{"compound": "cubic SrTiO3(100)/rhombohedral Ba2NF(10-14) stack", "method": "r²SCAN+rVV10 with HSE06 band edges", "valence band step from Ba2NF to SrTiO3 [eV]": -1.89, "conduction band step from Ba2NF to SrTiO3 [eV]": -0.389}
{"compound": "orthorhombic Rb2PtS2(001)/rhombohedral Al2O3(11-23) stack, fit 2", "method": "r²SCAN+rVV10 with HSE06 band edges", "valence band step from Al2O3 to Rb2PtS2 [eV]": 2.07, "conduction band step from Al2O3 to Rb2PtS2 [eV]": -3.72}
{"compound": "tetragonal BaTe2(101)/tetragonal BaSe3(001) stack", "method": "r²SCAN+rVV10 with HSE06 band edges", "valence band step from BaSe3 to BaTe2 [eV]": 1.09, "conduction band step from BaSe3 to BaTe2 [eV]": 0.316}
{"compound": "F-43m GaSb(110) on Fm-3m Cs2PbCl6(110)", "method": "r²SCAN+rVV10 with HSE06 band edges", "valence band step from Cs2PbCl6 to GaSb [eV]": 2.74, "conduction band step from Cs2PbCl6 to GaSb [eV]": 0.933}
{"compound": "rhombohedral MgCN2(01-12)/orthorhombic Ca2SiO4(110) stack, fit 2", "method": "r²SCAN+rVV10 with HSE06 band edges", "valence band step from Ca2SiO4 to MgCN2 [eV]": -2.07, "conduction band step from Ca2SiO4 to MgCN2 [eV]": -2.97}
{"compound": "cubic Cu3NbSe4(110)/cubic GaAs(110) stack", "method": "r²SCAN+rVV10 with HSE06 band edges", "valence band step from GaAs to Cu3NbSe4 [eV]": -0.393, "conduction band step from GaAs to Cu3NbSe4 [eV]": 0.450}
{"compound": "Pnma Ca2Ge(100) on P63/mmc MoSe2(0001)", "method": "r²SCAN+rVV10 with HSE06 band edges", "valence band step from MoSe2 to Ca2Ge [eV]": 1.24, "conduction band step from MoSe2 to Ca2Ge [eV]": 0.529}
{"compound": "Fd-3m Ag2MoO4(111) on Cccm SrGa2Te4(010)", "method": "r²SCAN+rVV10 with HSE06 band edges", "valence band step from SrGa2Te4 to Ag2MoO4 [eV]": -1.01, "conduction band step from SrGa2Te4 to Ag2MoO4 [eV]": 1.64}
{"compound": "tetragonal Ba2SnO4(001)/tetragonal Bi2OS2(001) stack", "method": "r²SCAN+rVV10 with HSE06 band edges", "valence band step from Bi2OS2 to Ba2SnO4 [eV]": -0.715, "conduction band step from Bi2OS2 to Ba2SnO4 [eV]": 2.77}
{"compound": "cubic PbS(100)/cubic BaZrO3(100) stack", "method": "r²SCAN+rVV10 with HSE06 band edges", "valence band step from BaZrO3 to PbS [eV]": 2.34, "conduction band step from BaZrO3 to PbS [eV]": -1.90}
{"compound": "trigonal CuScS2(11-20)/cubic SrTiO3(100) stack", "method": "r²SCAN+rVV10 with HSE06 band edges", "valence band step from SrTiO3 to CuScS2 [eV]": 2.62, "conduction band step from SrTiO3 to CuScS2 [eV]": 1.14}
{"compound": "hexagonal ZnO(0001)B/cubic Si(111) stack, fit 3", "method": "r²SCAN+rVV10 with HSE06 band edges", "valence band step from Si to ZnO [eV]": -2.24, "conduction band step from Si to ZnO [eV]": -0.831, "measured": "the interface of ZnO with Si: valence band offset 3.37 eV (Si's edge is the higher, film, B-doped hydrogenated microcrystalline Si on Al-doped ZnO, corrected for band bending, hard X-ray photoelectron spectroscopy)"}